Computed values

Formula  Symmetry  Theory  Result
C5H2NCl5  P1  r2SCAN+rVV10  calculated density 1.84 g/cm^3; energy above the lowest-energy combination of other phases 208 meV per atom; cohesive energy 4.29 eV per atom
CaO4SrV  P4/nmm  r2SCAN+U  calculated density 4.51 g/cm^3